Calculated properties

| crystal | case | method | mean bond length ⟨r⟩ of the stretching bonds [Å] |
|---|---|---|---|
| α-cristobalite SiO2(101) with 4.9 single silanols per nm² | band of the Si-O stretch of OH bonded to Si (mixed with the bend of OH bonded to Si; the lower in wavenumber of 2 such; one mode per cell) at the reacting site before the step O-HfCl2(OH)* + H2O → O-HfCl(OH)2* + HCl (earlier: HfCl4 binds at O-H and loses Cl as HCl, then H2O replaces the grafted group's Cl with OH, releasing HCl), 1.6 nm² cell | DFT-PBEsol | 1.620 |